Formula	Case	Theory	Remark	dTS(Ir-O), breaking bond [angstrom]	Transition-state imaginary-mode wavenumber with immobile slab atoms, sign dropped [cm^-1]	net Bader charge of the adsorbate at the transition state [e]	ZPVE correction to the forward barrier height [eV]
the reaction Ir(hfac)(CO)2* → Ir(CO)2* + hfac* on Ir(211) precovered with 2.2 B per nm²	1.82 nm² cell, hfac: hexafluoroacetylacetonate	rev-vdW-DF2	DFT didn't follow the whole path	3.45	50	-0.82	-0.07